- monoclinic Ba4ZrSnO8 (C2/m, #12): rigid-ion Morse (force field) arithmetic mean of the Voigt and Reuss shear moduli 51.60 GPa, isotropic Young's modulus in the Voigt–Reuss–Hill (VRH) scheme 133.1 GPa, Poisson's ratio from the Hill-averaged bulk and shear moduli 0.290, vL (polycrystal) 5.263 km s⁻¹, shear sound speed (polycrystalline) 2.862 km s⁻¹, elastic Debye temperature θD 371.9 K
- hexagonal Au3Cu3Sn2 (P-6m2, #187): MACE-MPA-0 (machine-learned potential) arithmetic mean of the Voigt and Reuss shear moduli 9.55 GPa, isotropic Young's modulus in the Voigt–Reuss–Hill (VRH) scheme 27.67 GPa, elastic constant C11 86.65 GPa, elastic constant C12 83.04 GPa, elastic constant C13 89.44 GPa, elastic constant C33 139.8 GPa
- trigonal Cu2GaScO4 (P-3m1, #164): MACE-MPA-0 (machine-learned potential) arithmetic mean of the Voigt and Reuss shear moduli 45.51 GPa, isotropic Young's modulus in the Voigt–Reuss–Hill (VRH) scheme 122.3 GPa, elastic constant C11 184.9 GPa, elastic constant C12 76.51 GPa, elastic constant C13 89.39 GPa, elastic constant C33 347.1 GPa
- NbRu3Al2 (P-3m1): PET-OMat-S (machine-learned potential) arithmetic mean of the Voigt and Reuss shear moduli 103.0 GPa, isotropic Young's modulus in the Voigt–Reuss–Hill (VRH) scheme 266.4 GPa, elastic constant C11 352.2 GPa, elastic constant C12 147.1 GPa, elastic constant C13 147.0 GPa, elastic constant C33 349.7 GPa
- monoclinic ordered CuGaS0.5Se1.5 (C2, #5): PET-OMAD-S (machine-learned potential) arithmetic mean of the Voigt and Reuss shear moduli 28.73 GPa, isotropic Young's modulus in the Voigt–Reuss–Hill (VRH) scheme 75.90 GPa
- rhombohedral In5BN6 (R3, #146): MACE-MPA-0 (machine-learned potential) arithmetic mean of the Voigt and Reuss shear moduli 52.45 GPa, isotropic Young's modulus in the Voigt–Reuss–Hill (VRH) scheme 137.3 GPa, elastic constant C11 192.4 GPa, elastic constant C12 86.74 GPa, elastic constant C13 82.12 GPa, elastic constant C33 192.7 GPa
- VNbMo2 (P2/m): PET-OMAD-S (machine-learned potential) arithmetic mean of the Voigt and Reuss shear moduli 58.64 GPa, isotropic Young's modulus in the Voigt–Reuss–Hill (VRH) scheme 160.8 GPa, Poisson's ratio from the Hill-averaged bulk and shear moduli 0.371, vL (polycrystal) 5.594 km s⁻¹, shear sound speed (polycrystalline) 2.531 km s⁻¹, elastic Debye temperature θD 342.8 K
- tetragonal TlAlSb2 (P-4m2, #115), in the unit cell of InAlSb2: DFT (PBEsol) arithmetic mean of the Voigt and Reuss shear moduli 19.86 GPa, isotropic Young's modulus in the Voigt–Reuss–Hill (VRH) scheme 52.57 GPa, elastic constant C11 79.37 GPa, elastic constant C12 31.38 GPa, elastic constant C13 40.47 GPa, elastic constant C33 64.45 GPa
- Ga3InN4 (I4/mmm): PET-OMAD-S (machine-learned potential) arithmetic mean of the Voigt and Reuss shear moduli 120.8 GPa, isotropic Young's modulus in the Voigt–Reuss–Hill (VRH) scheme 303.6 GPa, elastic constant C11 301.2 GPa, elastic constant C12 152.3 GPa, elastic constant C13 157.3 GPa, elastic constant C33 335.8 GPa
- rhombohedral sodium bismuthate (R3c, #161): MACE-MPA-0 (machine-learned potential) arithmetic mean of the Voigt and Reuss shear moduli 43.51 GPa, isotropic Young's modulus in the Voigt–Reuss–Hill (VRH) scheme 111.7 GPa, elastic constant C11 153.0 GPa, elastic constant C12 63.08 GPa, elastic constant C13 59.08 GPa, elastic constant C33 114.4 GPa
- monoclinic ordered Zr0.25Ti0.75Si (Pm, #6): PET-OMat-S (machine-learned potential) arithmetic mean of the Voigt and Reuss shear moduli 89.11 GPa, isotropic Young's modulus in the Voigt–Reuss–Hill (VRH) scheme 221.1 GPa
- diamond-cubic germanium (Fd-3m, #227): GFN1-xTB (tight binding) arithmetic mean of the Voigt and Reuss shear moduli 33.42 GPa, isotropic Young's modulus in the Voigt–Reuss–Hill (VRH) scheme 86.40 GPa, elastic constant C11 104.6 GPa, elastic constant C12 51.89 GPa, elastic constant C44 39.15 GPa, Poisson's ratio from the Hill-averaged bulk and shear moduli 0.293 [experiment: shear modulus 54.8 GPa, Young's modulus 129 GPa, C11 126 GPa (diamond, 300 K), C12 47.9 GPa (diamond, single crystal), C44 66.66 GPa (single crystal, 298 K), Poisson's ratio 0.278 (close to -s12/s11, cube-axis value)]
- trigonal MoSSe (P-3m1, #164): PBE+D3(BJ) arithmetic mean of the Voigt and Reuss shear moduli 33.74 GPa, isotropic Young's modulus in the Voigt–Reuss–Hill (VRH) scheme 84.41 GPa, elastic constant C11 204.5 GPa, elastic constant C12 51.65 GPa, elastic constant C13 18.61 GPa
- monoclinic La2LuAlO6 (C2/m, #12): MACE-MPA-0+D3(BJ) (machine-learned potential) arithmetic mean of the Voigt and Reuss shear moduli 66.37 GPa, isotropic Young's modulus in the Voigt–Reuss–Hill (VRH) scheme 176.7 GPa, Poisson's ratio from the Hill-averaged bulk and shear moduli 0.331, vL (polycrystal) 5.876 km s⁻¹, shear sound speed (polycrystalline) 2.952 km s⁻¹, elastic Debye temperature θD 424.1 K
- perovskite strontium chromite: DFT (PBEsol) arithmetic mean of the Voigt and Reuss shear moduli 113.0 GPa, isotropic Young's modulus in the Voigt–Reuss–Hill (VRH) scheme 283.7 GPa, maximum atom-resolved spin moment 1.549 Bohr magnetons, Poisson's ratio from the Hill-averaged bulk and shear moduli 0.256, vL (polycrystal) 7.738 km s⁻¹, shear sound speed (polycrystalline) 4.434 km s⁻¹ [experiment: SrCrO3 (tetragonal perovskite, P4/mmm): ordered moment 0.8 μB (for Cr, minority tetragonal phase)]
- trigonal ordered InTe0.25Se0.5S0.25 (P3m1, #156): PBE+D3(BJ) arithmetic mean of the Voigt and Reuss shear moduli 14.16 GPa, isotropic Young's modulus in the Voigt–Reuss–Hill (VRH) scheme 36.15 GPa, elastic constant C11 60.32 GPa, elastic constant C12 19.52 GPa, elastic constant C13 13.38 GPa